compound	symmetry	system	theory	calculated band gap E_g [eV]
Bi2Sr2O7	C2/m, No. 12	-	B1WC	2.40
Sn3Pd12Sb	Fmm2, No. 42	-	SOGGA	0.00
In2BSbAs2	Imm2	+1% uniaxial strain along [100]	r2SCAN+rVV10	0.00
Bi2CuInO2S2	P-4m2, No. 115	-	DFT (LDA)	0.00